Calculated properties

- vacant Si site near the boundary between Si4O5N2 and a Si(001) substrate, Si side of interface 1, 5.1 Å in, site bound to 4 Si: HSE06 (remark: one site in one model; one charge is only metastable; a nearby site is lower; a lower state of another sort isn't counted; this method missed its lab check) 0/-1 trap level above the silicon valence band edge 1.15 eV, separation of the Si conduction-band bottom from the 0/-1 charge-state transition level, E_CBM − ε -0.02 eV, E(0/-1) − EV, with EV of amorphous Si4O5N2 3.66 eV, trap depth below the conduction band of amorphous Si4O5N2, 0/-1 transition 2.35 eV
- an O vacancy near the interface of SiO2 on Si(111), 2.2 Å into the amorphous SiO2 from interface 2, at a site bonded to 2 Si: HISS (remark: one site in one model; one charge is only metastable; its rebonding leaves an atom further out short of a bond; the same calculation in HSE06 missed its lab check) +2/0 trap level above the silicon valence band edge -0.17 eV